Computed values

HSE predicts that a near-interfacial O vacancy in the am-Al₂O₃/ZnO(112̄0) heterostructure (5.3 Å into the amorphous Al2O3 from interface 2, at a site bonded to 3 Al) (remark: one site in one model; one charge is only metastable; a nearby site is lower; a lower state of another sort isn't counted; not converged with the cell's size; a lower structure may be missing; this method missed its lab check; includes rebonding) has a vertical level above valence band of ZnO (charge +1 to +2) of 1.40 eV, a relaxation energy after the vertical transition (charge +1 to +2) of 3.08 eV and a mass-weighted displacement ΔQ between the charge states (+2/+1) of 14.3 amu^½ Å.